When monazite lanthanum orthophosphate is calculated with r2SCAN meta-GGA, the static k value is 12.1. As measured, it has a static permittivity of 11.1 (ceramic, microwave frequency).
When Li<sub>2</sub>SbAs in P2<sub>1</sub>/c, #14 is calculated with r2SCAN meta-GGA, the static k value is 21.0.
We ran HSE06 hybrid DFT on K2TiSi3O9 in P63/m and found that its static k value is 10.8.
When V<sub>2</sub>O<sub>5</sub> (vanadia) in C2/c, #15 is calculated with r2SCAN+rVV10, the static k value is 98.1. Measurements on V2O5 (Pmmn) find a static permittivity of 13.84.
When SrIF in P63/mmc is calculated with r2SCAN meta-GGA, the static k value is 9.7.
When IrSbTe in P2<sub>1</sub>3, #198 is calculated with r2SCAN+rVV10, the static k value is 23.2.
When β-cadmium diphosphide is calculated with r2SCAN meta-GGA, the static k value is 10.7.
We ran r2SCAN meta-GGA on NdTiTaO<sub>6</sub> in Pna2<sub>1</sub>, #33 and found that its static k value is 52.7. Measurements on NdTiTaO6 (phase not stated) find a static permittivity of 43.1 (ceramic, microwave frequency).
We ran r2SCAN meta-GGA on Al15AsO24 in R3 and found that its static k value is 14.7.
When Cs<sub>2</sub>BiReO<sub>6</sub> in P3m1, #156 is calculated with r2SCAN meta-GGA, the static k value is 6.5.
When KSbSe<sub>2</sub> in R-3m, #166 is calculated with r2SCAN meta-GGA, the static k value is 120.7.
We ran r2SCAN meta-GGA on Na<sub>2</sub>BeCl<sub>4</sub> (sodium tetrachloroberyllate) in Pna2<sub>1</sub>, #33 and found that its static k value is 7.1.
We ran r2SCAN meta-GGA on Na2LiTaS4 in I-42m and found that its static k value is 14.7.
We ran r2SCAN+D4 on BiSeBr (bismuth selenobromide) in Pnma, #62 and found that its static k value is 35.0.
When Ba2Si in Fm-3m is calculated with HSE06 hybrid DFT, the static k value is 17.2.
When PbSnO<sub>3</sub> (lead metastannate) in R3c, #161 is calculated with GGA-PBEsol, the static k value is 50.7. Experimentally, PbSnO3 (phase not stated) has a static permittivity of 12 (ceramic, 293 K, at 1 MHz, high dielectric loss).